DFT results

Compound; Case; Functional; Remark; ΔE_vac (P+ surface minus P− surface) [eV]
a free-standing (001) film of 6 cation layers cut from polar orthorhombic (Pca21) HfO2; polar axis c, with 1 × (NH2⁻ added on the positive face and H⁺ added on the negative face) per 26 Å² cell; HSE06 on r²SCAN+rVV10 geometries; "not checked against measurements; sensitive to the arrangement of H"; -1.27